Q: What does HSE06 give for Pd4NiCuSn2 (Pmmm)?
A: The N(E) within ~0.4 eV of E$_F$ is 0.303 states/eV per atom, the shear modulus (VRH average) is 51.91 GPa, the polycrystalline Young's modulus (Hill) is 140.1 GPa and the Poisson's ratio ν$_H$ in the Hill approximation is 0.349.